Relaxed structures from a DFT study of the etch step (*N)TiF3 + HCl(g) → *NH + TiClF3(g) (HCl breaking the last Ti-N back bond; once the site has reacted with 2 HF; Ti in place of the reacting Si atom; the site also has a dative bond to *NH; the site also has a dative bond to *NH2) on β-Si3N4(0001) with 6.0 NH2 and 6.0 NH per nm²

They can include metastable forms, forms that only their symmetry keeps from distorting, and reference structures, such as a clean host or a free molecule. Many lattices were held, and may come from another functional. Learned potentials proposed many of the starting structures, and made any amorphous part.

A slab (1 Cl, 3 F, 46 H, 68 N, 44 Si and 1 Ti atoms), relaxed in r2SCAN+rVV10 with the first 60 atoms held:
163
Lattice="13.1581 0 0 -6.5791 11.3953 0 0 0 25" pbc="T T F"
H 10.907 0.976 6
H 6.859 1.361 6
H 1.971 1.461 6
H 4.328 4.775 6
H 0.28 5.159 6
H 8.55 5.26 6
H -2.251 8.573 6
H 6.859 8.958 6
H 1.971 9.058 6
H 4.546 1.866 6.36
H -0.657 2.727 6.36
H 9.269 3.005 6.359
H -2.033 5.664 6.36
H 5.922 6.525 6.36
H 2.689 6.803 6.359
H 4.546 9.463 6.36
H -0.657 10.323 6.36
H -3.89 10.602 6.359
N 8.772 0 7.197
Si 10.487 0.212 7.197
Si 7.731 1.379 7.197
Si 1.52 2.207 7.197
N -0.203 2.392 7.197
N 4.609 2.426 7.197
N 8.752 2.779 7.197
N 2.193 3.798 7.197
Si 3.908 4.011 7.197
Si 1.152 5.177 7.197
Si 8.099 6.006 7.197
N -1.97 6.225 7.197
N 6.376 6.191 7.197
N 2.173 6.577 7.197
N -4.386 7.597 7.197
Si -2.672 7.809 7.197
Si 7.731 8.975 7.197
Si 1.52 9.804 7.197
N -0.203 9.989 7.197
N 4.609 10.023 7.197
N -4.406 10.375 7.197
N 4.386 0 8.649
N 10.985 1.02 8.649
N 1.97 1.372 8.649
N 6.783 1.406 8.649
Si 5.059 1.591 8.649
Si -1.152 2.42 8.649
Si 9.251 3.586 8.649
N -2.193 3.799 8.649
N 4.406 4.818 8.649
N 0.203 5.205 8.649
N 8.549 5.171 8.649
Si -1.52 5.389 8.649
Si 5.427 6.218 8.649
Si 2.672 7.384 8.649
N 4.386 7.597 8.649
N -2.173 8.617 8.649
N 1.97 8.969 8.649
N 6.782 9.003 8.649
Si 5.059 9.188 8.649
Si -1.152 10.017 8.649
Si -3.908 11.183 8.649
Si 10.499 0.196 10.106
Si 7.747 1.378 10.091
N -0.226 2.398 10.109
N 4.622 2.417 10.086
N 8.752 2.791 10.087
Si 3.913 3.996 10.105
Si 1.165 5.173 10.103
Si 8.078 6.007 10.1
N -1.944 6.22 10.091
N 6.356 6.194 10.098
N 2.174 6.586 10.095
N -4.383 7.593 10.13
Si -2.661 7.796 10.1
Si 7.745 8.982 10.084
Si 1.509 9.806 10.104
N -0.215 9.984 10.086
N 4.633 10.013 10.101
N -4.394 10.376 10.083
N 2.206 11.392 10.108
Si 1.505 2.183 10.161
N 2.196 3.781 10.168
N 6.814 1.396 11.536
Si 5.103 1.579 11.527
Si -1.229 2.425 11.517
Si 9.212 3.612 11.542
Si -1.498 5.384 11.544
Si 2.661 7.421 11.545
N 6.805 9.008 11.55
Si -1.172 10.005 11.536
Si -3.898 11.203 11.531
N 4.392 0.006 11.598
N 11.001 0.978 11.585
N 1.888 1.335 11.623
N 10.924 3.82 11.581
N 4.39 4.808 11.558
N 0.231 5.171 11.569
N 8.508 5.183 11.559
Si 5.401 6.211 11.554
N 4.38 7.602 11.614
N -2.164 8.588 11.554
N 1.945 8.986 11.561
Si 5.076 9.176 11.556
N 4.656 2.456 12.897
N 8.738 2.721 12.921
N -2.009 6.234 12.929
N 6.412 6.261 12.928
N 2.173 6.554 12.927
Si 7.809 8.935 12.932
N -0.197 10.012 12.92
N -4.326 10.277 12.899
Si 10.458 0.17 13.044
Si 7.721 1.343 13.014
N -0.372 2.542 13.029
Si 3.986 3.995 13.04
Si 1.163 5.204 13.038
Si 8.09 5.994 13.031
Si -2.651 7.811 13.026
Si 1.487 9.798 13.046
N 4.589 10.015 12.961
N 2.184 11.374 13.117
N -4.367 7.568 13.189
N 2.233 3.814 13.337
H -0.377 3.507 13.377
Ti 1.482 1.669 13.573
H 4.364 1.836 13.647
H 9.446 2.777 13.649
H -2.412 5.602 13.621
H -3.611 10.298 13.625
H -0.556 10.654 13.625
H -1.002 2.102 13.718
H 2.743 6.781 13.742
H 4.347 9.37 13.716
H 5.901 6.53 13.77
F 0.314 0.342 14.125
F 2.967 1.053 14.45
N 6.788 1.262 14.447
H 2.24 3.802 14.367
N 0.188 5.147 14.433
N 8.615 5.157 14.443
N -2.223 8.682 14.447
N 10.865 1.006 14.507
N 4.521 4.575 14.548
N 6.904 9.148 14.5
H 6.596 10.133 14.511
H 8.268 4.218 14.586
H -0.521 5.836 14.618
H -1.254 8.93 14.592
N 1.73 9.051 14.558
H 6.121 1.96 14.735
H 5.521 4.524 14.697
H 1.29 8.146 14.677
H 6.078 8.536 14.754
H 11.727 0.77 14.983
H 4.196 5.444 14.964
H 2.636 9.007 15.013
H 7.146 0.714 15.215
H 10.106 1.068 15.172
F 1.015 2.536 15.19
H 0.381 4.509 15.193
H 8.549 5.695 15.298
H -2.643 8.344 15.303
H 7.581 9.044 15.255
Cl 4.51 7.649 15.481

A slab (3 F, 45 H, 68 N, 44 Si and 1 Ti atoms), relaxed in r2SCAN+rVV10 with the first 60 atoms held:
161
Lattice="13.1581 0 0 -6.5791 11.3953 0 0 0 25" pbc="T T F"
H 10.907 0.976 6
H 6.859 1.361 6
H 1.971 1.461 6
H 4.328 4.775 6
H 0.28 5.159 6
H 8.55 5.26 6
H -2.251 8.573 6
H 6.859 8.958 6
H 1.971 9.058 6
H 4.546 1.866 6.36
H -0.657 2.727 6.36
H 9.269 3.005 6.359
H -2.033 5.664 6.36
H 5.922 6.525 6.36
H 2.689 6.803 6.359
H 4.546 9.463 6.36
H -0.657 10.323 6.36
H -3.89 10.602 6.359
N 8.772 0 7.197
Si 10.487 0.212 7.197
Si 7.731 1.379 7.197
Si 1.52 2.207 7.197
N -0.203 2.392 7.197
N 4.609 2.426 7.197
N 8.752 2.779 7.197
N 2.193 3.798 7.197
Si 3.908 4.011 7.197
Si 1.152 5.177 7.197
Si 8.099 6.006 7.197
N -1.97 6.225 7.197
N 6.376 6.191 7.197
N 2.173 6.577 7.197
N -4.386 7.597 7.197
Si -2.672 7.809 7.197
Si 7.731 8.975 7.197
Si 1.52 9.804 7.197
N -0.203 9.989 7.197
N 4.609 10.023 7.197
N -4.406 10.375 7.197
N 4.386 0 8.649
N 10.985 1.02 8.649
N 1.97 1.372 8.649
N 6.783 1.406 8.649
Si 5.059 1.591 8.649
Si -1.152 2.42 8.649
Si 9.251 3.586 8.649
N -2.193 3.799 8.649
N 4.406 4.818 8.649
N 0.203 5.205 8.649
N 8.549 5.171 8.649
Si -1.52 5.389 8.649
Si 5.427 6.218 8.649
Si 2.672 7.384 8.649
N 4.386 7.597 8.649
N -2.173 8.617 8.649
N 1.97 8.969 8.649
N 6.782 9.003 8.649
Si 5.059 9.188 8.649
Si -1.152 10.017 8.649
Si -3.908 11.183 8.649
Si 10.496 0.193 10.103
Si 7.744 1.383 10.094
N -0.227 2.4 10.106
N 4.619 2.417 10.089
N 8.753 2.792 10.09
Si 3.911 3.998 10.103
Si 1.163 5.173 10.103
Si 8.079 6.01 10.096
N -1.946 6.224 10.092
N 6.357 6.191 10.092
N 2.178 6.583 10.091
N 8.771 7.592 10.124
Si -2.667 7.802 10.099
Si 7.74 8.982 10.1
Si 1.506 9.805 10.098
N -0.215 9.989 10.089
N 4.625 10.011 10.096
N -4.373 10.359 10.081
N 2.2 11.393 10.119
Si 1.505 2.181 10.161
N 2.194 3.78 10.169
N 6.807 1.408 11.541
Si 5.094 1.595 11.542
Si -1.228 2.424 11.51
Si 9.218 3.618 11.544
Si -1.5 5.395 11.549
Si 2.672 7.408 11.541
N -2.172 8.608 11.55
N 1.947 8.972 11.548
Si -1.161 10.008 11.547
Si -3.89 11.186 11.526
N 4.4 0.01 11.623
N 10.984 0.99 11.576
N 1.875 1.3 11.6
N 10.932 3.824 11.6
N 4.39 4.817 11.552
N 0.225 5.178 11.568
N 8.516 5.187 11.553
Si 5.412 6.214 11.553
N 4.389 7.604 11.633
N 6.807 9.039 11.562
Si 5.085 9.188 11.56
N 4.651 2.488 12.915
N 8.741 2.728 12.923
N 6.419 6.233 12.93
N -2.013 6.257 12.93
N 2.173 6.542 12.922
N -0.171 9.996 12.935
N 4.548 10.033 12.938
Si 10.444 0.189 13.036
Si 7.712 1.362 13.013
N -0.346 2.477 13.01
Si 3.95 4.025 13.024
Si 1.165 5.183 13.033
Si 8.111 6.037 13.008
Si -2.671 7.834 13.019
Si 7.73 8.99 13.033
Si 1.522 9.792 13.017
N -4.384 10.369 12.954
N 2.164 11.386 13.149
N -4.377 7.621 13.161
H -0.269 3.439 13.344
N 2.222 3.792 13.303
Ti 1.427 1.437 13.555
H 4.294 1.855 13.63
H -2.439 5.625 13.61
H 2.909 6.53 13.628
H 6.074 6.907 13.616
H 4.191 9.391 13.644
H -3.633 10.329 13.646
H -0.524 10.656 13.627
H -1.007 2.097 13.707
H 9.439 2.804 13.657
F 0.207 0.226 14.135
H 2.131 3.628 14.313
N 6.751 1.297 14.437
N 4.391 4.917 14.436
N 0.212 5.134 14.446
N 8.669 5.198 14.418
N -2.24 8.718 14.431
N 6.733 8.844 14.435
N 2.077 8.978 14.432
N 10.858 1.025 14.501
F 2.989 1.099 14.474
H 8.272 4.285 14.595
H 5.37 5.117 14.586
H -0.563 5.759 14.59
H 1.737 8.047 14.626
H -1.266 8.907 14.615
H 6.09 2.028 14.65
H 6.184 9.662 14.663
H 11.706 0.751 14.981
H 0.321 4.409 15.142
H 10.095 1.14 15.153
F 0.993 2.423 15.151
H 7.264 8.558 15.249
H 7.179 0.91 15.266
H 3.932 4.658 15.3
H 8.662 5.76 15.26
H -2.745 8.479 15.273
H 2.108 9.541 15.271

A slab (1 Cl, 3 F, 46 H, 68 N, 44 Si and 1 Ti atoms), relaxed in r2SCAN+rVV10 with the first 60 atoms held:
163
Lattice="13.1581 0 0 -6.5791 11.3953 0 0 0 25" pbc="T T F"
H 10.907 0.976 6
H 6.859 1.361 6
H 1.971 1.461 6
H 4.328 4.775 6
H 0.28 5.159 6
H 8.55 5.26 6
H -2.251 8.573 6
H 6.859 8.958 6
H 1.971 9.058 6
H 4.546 1.866 6.36
H -0.657 2.727 6.36
H 9.269 3.005 6.359
H -2.033 5.664 6.36
H 5.922 6.525 6.36
H 2.689 6.803 6.359
H 4.546 9.463 6.36
H -0.657 10.323 6.36
H -3.89 10.602 6.359
N 8.772 0 7.197
Si 10.487 0.212 7.197
Si 7.731 1.379 7.197
Si 1.52 2.207 7.197
N -0.203 2.392 7.197
N 4.609 2.426 7.197
N 8.752 2.779 7.197
N 2.193 3.798 7.197
Si 3.908 4.011 7.197
Si 1.152 5.177 7.197
Si 8.099 6.006 7.197
N -1.97 6.225 7.197
N 6.376 6.191 7.197
N 2.173 6.577 7.197
N -4.386 7.597 7.197
Si -2.672 7.809 7.197
Si 7.731 8.975 7.197
Si 1.52 9.804 7.197
N -0.203 9.989 7.197
N 4.609 10.023 7.197
N -4.406 10.375 7.197
N 4.386 0 8.649
N 10.985 1.02 8.649
N 1.97 1.372 8.649
N 6.783 1.406 8.649
Si 5.059 1.591 8.649
Si -1.152 2.42 8.649
Si 9.251 3.586 8.649
N -2.193 3.799 8.649
N 4.406 4.818 8.649
N 0.203 5.205 8.649
N 8.549 5.171 8.649
Si -1.52 5.389 8.649
Si 5.427 6.218 8.649
Si 2.672 7.384 8.649
N 4.386 7.597 8.649
N -2.173 8.617 8.649
N 1.97 8.969 8.649
N 6.782 9.003 8.649
Si 5.059 9.188 8.649
Si -1.152 10.017 8.649
Si -3.908 11.183 8.649
Si 10.5 0.194 10.107
Si 7.748 1.38 10.077
N -0.229 2.4 10.109
N 4.617 2.421 10.084
N 8.75 2.793 10.097
Si 3.908 4.001 10.101
Si 1.163 5.173 10.104
Si 8.083 6.008 10.102
N -1.943 6.224 10.093
N 6.359 6.189 10.092
N 2.179 6.583 10.092
N 8.773 7.591 10.12
Si -2.667 7.802 10.101
Si 7.739 8.978 10.098
Si 1.513 9.804 10.099
N -0.211 9.995 10.094
N 4.626 10.01 10.097
N -4.378 10.358 10.078
N 2.202 11.394 10.113
Si 1.501 2.18 10.163
N 2.194 3.78 10.17
N 6.792 1.383 11.517
Si 5.077 1.586 11.524
Si -1.227 2.422 11.521
Si -1.499 5.391 11.549
Si 2.676 7.408 11.544
N 1.966 8.979 11.546
Si -1.165 10.012 11.544
Si -3.903 11.182 11.523
N 4.386 0.009 11.612
N 10.978 0.99 11.577
N 1.875 1.302 11.604
Si 9.216 3.62 11.555
N 10.929 3.822 11.605
N 4.398 4.815 11.552
N 0.226 5.173 11.566
N 8.521 5.19 11.559
Si 5.42 6.212 11.555
N 4.393 7.6 11.639
N -2.175 8.61 11.554
N 6.807 9.033 11.558
Si 5.085 9.188 11.563
Si 7.752 1.33 12.931
N 4.637 2.47 12.914
N 8.699 2.734 12.927
N 6.424 6.213 12.934
N -1.994 6.256 12.935
N 2.167 6.541 12.924
N -0.167 10.009 12.929
N 4.562 10.037 12.942
N -4.375 10.336 12.937
N -0.358 2.466 13.027
Si 3.957 4.032 13.025
Si 1.161 5.176 13.033
Si 8.117 6.019 13.033
Si -2.679 7.817 13.011
Si 7.728 8.972 13.029
Si 1.522 9.778 13.024
Si 10.463 0.194 13.058
N -4.377 7.614 13.138
N 2.17 11.373 13.129
N 2.233 3.794 13.303
H -0.315 3.419 13.4
Ti 1.412 1.465 13.562
H 4.146 1.842 13.559
H -2.448 5.625 13.602
H 2.901 6.532 13.633
H 6.064 6.862 13.635
H -1.033 2.028 13.706
H 4.243 9.398 13.668
H -3.681 10.406 13.675
H 9.237 2.91 13.774
H -0.733 9.886 13.765
F 0.264 0.215 14.166
H 5.97 2.117 14.228
H 2.144 3.639 14.315
F 3.008 1.06 14.445
N 6.733 1.447 14.423
N 4.413 4.9 14.441
N 0.204 5.108 14.44
N 8.719 5.26 14.444
N 6.743 8.832 14.433
N 10.906 1.014 14.493
N -2.168 8.638 14.461
N 2.035 8.992 14.454
H 5.395 5.079 14.602
H -0.6 5.697 14.576
H 6.307 0.564 14.694
H 1.757 8.047 14.667
H 6.221 9.653 14.703
H 8.442 4.366 14.842
H -1.307 8.303 14.879
H 11.696 0.678 15.025
H 10.194 1.424 15.103
H 7.367 1.814 15.226
F 1.041 2.434 15.155
H 0.342 4.407 15.157
H 8.926 5.894 15.205
H 7.228 8.45 15.236
H -2.874 8.695 15.185
H 3.955 4.628 15.302
H 2.156 9.564 15.279
Cl 8.676 2.563 16.338

A slab (3 F, 45 H, 68 N, 44 Si and 1 Ti atoms), relaxed in r2SCAN+rVV10 with the first 60 atoms held:
161
Lattice="13.1581 0 0 -6.5791 11.3953 0 0 0 25" pbc="T T F"
H 10.907 0.976 6
H 6.859 1.361 6
H 1.971 1.461 6
H 4.328 4.775 6
H 0.28 5.159 6
H 8.55 5.26 6
H -2.251 8.573 6
H 6.859 8.958 6
H 1.971 9.058 6
H 4.546 1.866 6.36
H -0.657 2.727 6.36
H 9.269 3.005 6.359
H -2.033 5.664 6.36
H 5.922 6.525 6.36
H 2.689 6.803 6.359
H 4.546 9.463 6.36
H -0.657 10.323 6.36
H -3.89 10.602 6.359
N 8.772 0 7.197
Si 10.487 0.212 7.197
Si 7.731 1.379 7.197
Si 1.52 2.207 7.197
N -0.203 2.392 7.197
N 4.609 2.426 7.197
N 8.752 2.779 7.197
N 2.193 3.798 7.197
Si 3.908 4.011 7.197
Si 1.152 5.177 7.197
Si 8.099 6.006 7.197
N -1.97 6.225 7.197
N 6.376 6.191 7.197
N 2.173 6.577 7.197
N -4.386 7.597 7.197
Si -2.672 7.809 7.197
Si 7.731 8.975 7.197
Si 1.52 9.804 7.197
N -0.203 9.989 7.197
N 4.609 10.023 7.197
N -4.406 10.375 7.197
N 4.386 0 8.649
N 10.985 1.02 8.649
N 1.97 1.372 8.649
N 6.783 1.406 8.649
Si 5.059 1.591 8.649
Si -1.152 2.42 8.649
Si 9.251 3.586 8.649
N -2.193 3.799 8.649
N 4.406 4.818 8.649
N 0.203 5.205 8.649
N 8.549 5.171 8.649
Si -1.52 5.389 8.649
Si 5.427 6.218 8.649
Si 2.672 7.384 8.649
N 4.386 7.597 8.649
N -2.173 8.617 8.649
N 1.97 8.969 8.649
N 6.782 9.003 8.649
Si 5.059 9.188 8.649
Si -1.152 10.017 8.649
Si -3.908 11.183 8.649
Si 10.496 0.194 10.103
Si 7.743 1.382 10.093
N -0.226 2.401 10.106
N 4.619 2.417 10.089
N 8.753 2.792 10.09
Si 3.911 3.997 10.102
Si 1.163 5.173 10.103
Si 8.08 6.01 10.097
N -1.946 6.224 10.091
N 6.357 6.191 10.092
N 2.178 6.583 10.091
N 8.771 7.593 10.125
Si -2.667 7.802 10.1
Si 7.74 8.983 10.1
Si 1.506 9.805 10.098
N -0.216 9.989 10.089
N 4.626 10.012 10.096
N -4.374 10.36 10.081
N 2.2 11.392 10.118
Si 1.505 2.18 10.161
N 2.195 3.78 10.171
N 6.806 1.407 11.539
Si 5.093 1.593 11.541
Si -1.228 2.426 11.511
Si 9.217 3.617 11.543
Si -1.502 5.395 11.548
Si 2.672 7.408 11.542
N -2.172 8.608 11.55
N 1.946 8.971 11.548
Si -1.162 10.009 11.547
Si -3.892 11.185 11.529
N 4.399 0.01 11.623
N 10.984 0.991 11.576
N 1.877 1.303 11.603
N 10.93 3.824 11.599
N 4.391 4.817 11.552
N 0.224 5.176 11.566
N 8.516 5.187 11.553
Si 5.413 6.214 11.553
N 4.389 7.605 11.634
N 6.807 9.038 11.562
Si 5.086 9.189 11.56
N 4.65 2.486 12.914
N 8.735 2.729 12.923
N 6.42 6.234 12.93
N -2.013 6.257 12.929
N 2.175 6.538 12.922
N -0.171 9.998 12.934
N 4.548 10.035 12.938
Si 10.444 0.191 13.035
Si 7.71 1.36 13.013
N -0.349 2.483 13.012
Si 3.951 4.024 13.022
Si 1.163 5.18 13.031
Si 8.112 6.035 13.01
Si -2.671 7.834 13.018
Si 7.732 8.987 13.033
Si 1.521 9.793 13.015
N -4.378 10.36 12.952
N 2.164 11.387 13.149
N -4.376 7.618 13.164
N 2.221 3.788 13.304
H -0.285 3.444 13.353
Ti 1.429 1.458 13.558
H 4.282 1.853 13.625
H -2.433 5.626 13.612
H 2.916 6.518 13.623
H 6.08 6.916 13.611
H 4.174 9.392 13.636
H -3.63 10.324 13.646
H -0.524 10.659 13.626
H -1.008 2.091 13.706
H 9.428 2.814 13.66
F 0.222 0.238 14.143
H 2.135 3.64 14.317
N 6.747 1.292 14.434
N 4.389 4.921 14.431
N 0.204 5.129 14.439
N 8.668 5.193 14.419
N -2.235 8.717 14.429
N 6.728 8.845 14.428
N 2.082 8.979 14.428
N 10.861 1.026 14.5
F 2.991 1.105 14.476
H 6.067 2.007 14.642
H 8.263 4.282 14.592
H 5.368 5.132 14.567
H -0.56 5.766 14.588
H 1.749 8.044 14.62
H -1.26 8.907 14.607
H 6.158 9.655 14.628
H 11.708 0.749 14.982
H 0.321 4.415 15.145
H 10.101 1.16 15.15
F 0.996 2.437 15.158
H 7.165 0.899 15.265
H 3.949 4.643 15.298
H 8.655 5.753 15.262
H -2.734 8.477 15.274
H 7.254 8.59 15.256
H 2.118 9.541 15.267

A slab (1 Cl, 3 F, 46 H, 68 N, 44 Si and 1 Ti atoms), relaxed in r2SCAN+rVV10 with the first 60 atoms held:
163
Lattice="13.1581 0 0 -6.5791 11.3953 0 0 0 25" pbc="T T F"
H 10.907 0.976 6
H 6.859 1.361 6
H 1.971 1.461 6
H 4.328 4.775 6
H 0.28 5.159 6
H 8.55 5.26 6
H -2.251 8.573 6
H 6.859 8.958 6
H 1.971 9.058 6
H 4.546 1.866 6.36
H -0.657 2.727 6.36
H 9.269 3.005 6.359
H -2.033 5.664 6.36
H 5.922 6.525 6.36
H 2.689 6.803 6.359
H 4.546 9.463 6.36
H -0.657 10.323 6.36
H -3.89 10.602 6.359
N 8.772 0 7.197
Si 10.487 0.212 7.197
Si 7.731 1.379 7.197
Si 1.52 2.207 7.197
N -0.203 2.392 7.197
N 4.609 2.426 7.197
N 8.752 2.779 7.197
N 2.193 3.798 7.197
Si 3.908 4.011 7.197
Si 1.152 5.177 7.197
Si 8.099 6.006 7.197
N -1.97 6.225 7.197
N 6.376 6.191 7.197
N 2.173 6.577 7.197
N -4.386 7.597 7.197
Si -2.672 7.809 7.197
Si 7.731 8.975 7.197
Si 1.52 9.804 7.197
N -0.203 9.989 7.197
N 4.609 10.023 7.197
N -4.406 10.375 7.197
N 4.386 0 8.649
N 10.985 1.02 8.649
N 1.97 1.372 8.649
N 6.783 1.406 8.649
Si 5.059 1.591 8.649
Si -1.152 2.42 8.649
Si 9.251 3.586 8.649
N -2.193 3.799 8.649
N 4.406 4.818 8.649
N 0.203 5.205 8.649
N 8.549 5.171 8.649
Si -1.52 5.389 8.649
Si 5.427 6.218 8.649
Si 2.672 7.384 8.649
N 4.386 7.597 8.649
N -2.173 8.617 8.649
N 1.97 8.969 8.649
N 6.782 9.003 8.649
Si 5.059 9.188 8.649
Si -1.152 10.017 8.649
Si -3.908 11.183 8.649
Si 10.499 0.196 10.106
Si 7.747 1.379 10.091
N -0.226 2.398 10.109
N 4.622 2.418 10.086
N 8.751 2.791 10.087
Si 3.913 3.997 10.105
Si 1.165 5.173 10.103
Si 8.078 6.007 10.1
N -1.944 6.22 10.091
N 6.356 6.193 10.098
N 2.174 6.586 10.095
N -4.383 7.593 10.13
Si -2.661 7.796 10.1
Si 7.745 8.982 10.085
Si 1.509 9.806 10.104
N -0.215 9.984 10.086
N 4.633 10.012 10.101
N -4.394 10.376 10.084
N 2.206 11.393 10.108
Si 1.505 2.183 10.16
N 2.195 3.781 10.168
N 6.814 1.397 11.536
Si 5.103 1.579 11.527
Si -1.229 2.425 11.516
Si 9.212 3.612 11.542
Si -1.498 5.384 11.544
Si 2.661 7.42 11.545
Si -1.172 10.005 11.536
Si -3.898 11.203 11.531
N 4.392 0.006 11.598
N 11.001 0.978 11.585
N 1.888 1.336 11.623
N 10.923 3.82 11.581
N 4.39 4.808 11.559
N 0.231 5.171 11.569
N 8.508 5.183 11.559
Si 5.401 6.21 11.555
N 4.38 7.601 11.614
N -2.164 8.588 11.554
N 1.946 8.986 11.561
N 6.805 9.008 11.55
Si 5.076 9.175 11.556
N 4.654 2.455 12.896
N 8.739 2.722 12.921
N -2.011 6.232 12.928
N 6.412 6.26 12.929
N 2.173 6.553 12.927
Si 7.81 8.935 12.932
N -0.197 10.017 12.92
N -4.325 10.277 12.899
Si 10.458 0.17 13.044
Si 7.722 1.344 13.013
N -0.374 2.542 13.03
Si 3.984 3.995 13.04
Si 1.162 5.205 13.038
Si 8.09 5.994 13.031
Si -2.651 7.811 13.026
Si 1.487 9.799 13.047
N 4.588 10.015 12.961
N 2.184 11.374 13.117
N -4.366 7.568 13.19
N 2.232 3.813 13.335
H -0.376 3.508 13.375
Ti 1.481 1.67 13.572
H 4.365 1.834 13.648
H 9.447 2.776 13.649
H -2.416 5.6 13.619
H -3.61 10.298 13.625
H -0.553 10.665 13.621
H -1.006 2.106 13.719
H 2.744 6.779 13.742
H 4.345 9.37 13.717
H 5.901 6.53 13.771
F 0.313 0.342 14.124
N 6.786 1.261 14.444
H 2.238 3.802 14.365
N 0.19 5.15 14.434
N 8.617 5.159 14.444
N -2.219 8.682 14.445
N 10.864 1.006 14.507
F 2.963 1.054 14.451
N 4.516 4.574 14.549
N 6.904 9.148 14.499
H 6.597 10.133 14.513
H 8.268 4.221 14.591
H -0.524 5.836 14.616
H -1.25 8.937 14.58
N 1.727 9.05 14.557
H 6.123 1.964 14.731
H 5.516 4.527 14.698
H 1.279 8.149 14.675
H 6.076 8.537 14.75
H 11.728 0.776 14.981
H 4.186 5.442 14.964
H 2.634 8.994 15.011
H 7.148 0.719 15.215
H 10.105 1.062 15.173
F 1.014 2.538 15.189
H 0.38 4.509 15.192
H 8.554 5.7 15.298
H -2.629 8.344 15.305
H 7.579 9.039 15.256
Cl 4.508 7.648 15.479

A slab (3 F, 45 H, 68 N, 44 Si and 1 Ti atoms), relaxed in r2SCAN+rVV10 with the first 60 atoms held:
161
Lattice="13.1581 0 0 -6.5791 11.3953 0 0 0 25" pbc="T T F"
H 10.907 0.976 6
H 6.859 1.361 6
H 1.971 1.461 6
H 4.328 4.775 6
H 0.28 5.159 6
H 8.55 5.26 6
H -2.251 8.573 6
H 6.859 8.958 6
H 1.971 9.058 6
H 4.546 1.866 6.36
H -0.657 2.727 6.36
H 9.269 3.005 6.359
H -2.033 5.664 6.36
H 5.922 6.525 6.36
H 2.689 6.803 6.359
H 4.546 9.463 6.36
H -0.657 10.323 6.36
H -3.89 10.602 6.359
N 8.772 0 7.197
Si 10.487 0.212 7.197
Si 7.731 1.379 7.197
Si 1.52 2.207 7.197
N -0.203 2.392 7.197
N 4.609 2.426 7.197
N 8.752 2.779 7.197
N 2.193 3.798 7.197
Si 3.908 4.011 7.197
Si 1.152 5.177 7.197
Si 8.099 6.006 7.197
N -1.97 6.225 7.197
N 6.376 6.191 7.197
N 2.173 6.577 7.197
N -4.386 7.597 7.197
Si -2.672 7.809 7.197
Si 7.731 8.975 7.197
Si 1.52 9.804 7.197
N -0.203 9.989 7.197
N 4.609 10.023 7.197
N -4.406 10.375 7.197
N 4.386 0 8.649
N 10.985 1.02 8.649
N 1.97 1.372 8.649
N 6.783 1.406 8.649
Si 5.059 1.591 8.649
Si -1.152 2.42 8.649
Si 9.251 3.586 8.649
N -2.193 3.799 8.649
N 4.406 4.818 8.649
N 0.203 5.205 8.649
N 8.549 5.171 8.649
Si -1.52 5.389 8.649
Si 5.427 6.218 8.649
Si 2.672 7.384 8.649
N 4.386 7.597 8.649
N -2.173 8.617 8.649
N 1.97 8.969 8.649
N 6.782 9.003 8.649
Si 5.059 9.188 8.649
Si -1.152 10.017 8.649
Si -3.908 11.183 8.649
Si 10.496 0.193 10.103
Si 7.744 1.382 10.093
N -0.226 2.4 10.106
N 4.619 2.417 10.089
N 8.753 2.792 10.09
Si 3.911 3.997 10.102
Si 1.163 5.173 10.103
Si 8.079 6.01 10.097
N -1.946 6.224 10.091
N 6.357 6.191 10.092
N 2.178 6.583 10.091
N 8.771 7.592 10.125
Si -2.667 7.803 10.1
Si 7.74 8.983 10.1
Si 1.506 9.805 10.098
N -0.216 9.989 10.089
N 4.626 10.011 10.096
N -4.373 10.36 10.081
N 2.2 11.392 10.119
Si 1.505 2.18 10.161
N 2.195 3.78 10.17
N 6.807 1.408 11.541
Si 5.093 1.594 11.542
Si -1.228 2.425 11.511
Si 9.218 3.617 11.543
Si -1.502 5.395 11.547
Si 2.672 7.408 11.542
N -2.171 8.607 11.55
N 1.946 8.971 11.548
Si -1.162 10.009 11.547
Si -3.891 11.186 11.529
N 4.399 0.011 11.624
N 10.985 0.99 11.576
N 1.878 1.304 11.603
N 10.931 3.824 11.598
N 4.391 4.817 11.552
N 0.224 5.177 11.566
N 8.515 5.186 11.553
Si 5.412 6.214 11.552
N 4.389 7.604 11.633
N 6.807 9.038 11.561
Si 5.085 9.188 11.56
N 4.65 2.487 12.914
N 8.742 2.727 12.923
N 6.419 6.235 12.93
N -2.014 6.256 12.928
N 2.174 6.538 12.922
N -0.171 9.997 12.935
N 4.549 10.033 12.938
Si 10.445 0.188 13.035
Si 7.712 1.361 13.013
N -0.35 2.483 13.013
Si 3.95 4.024 13.022
Si 1.163 5.181 13.03
Si 8.111 6.034 13.01
Si -2.671 7.833 13.018
Si 7.732 8.987 13.032
Si 1.522 9.792 13.016
N -4.379 10.36 12.951
N 2.164 11.386 13.149
N -4.376 7.617 13.163
N 2.221 3.789 13.304
H -0.285 3.444 13.353
Ti 1.429 1.457 13.557
H 4.288 1.854 13.628
H -2.436 5.624 13.61
H 2.915 6.516 13.623
H 6.079 6.917 13.612
H 4.179 9.39 13.639
H -3.632 10.325 13.647
H -0.523 10.659 13.626
H -1.008 2.092 13.707
H 9.442 2.801 13.655
F 0.221 0.238 14.143
H 2.134 3.64 14.317
N 6.749 1.296 14.436
N 4.386 4.921 14.433
N 0.203 5.128 14.439
N 8.667 5.193 14.418
N -2.235 8.716 14.43
N 6.732 8.845 14.43
N 2.081 8.978 14.429
N 10.86 1.022 14.501
F 2.99 1.103 14.475
H 6.083 2.024 14.645
H 8.272 4.277 14.588
H 5.365 5.132 14.572
H -0.561 5.766 14.59
H 1.75 8.042 14.619
H -1.26 8.908 14.604
H 6.17 9.659 14.639
H 11.709 0.748 14.981
H 0.325 4.418 15.147
H 10.099 1.142 15.154
F 0.997 2.437 15.158
H 7.178 0.914 15.267
H 3.944 4.645 15.299
H 8.647 5.751 15.263
H -2.728 8.466 15.276
H 7.261 8.579 15.252
H 2.107 9.539 15.27
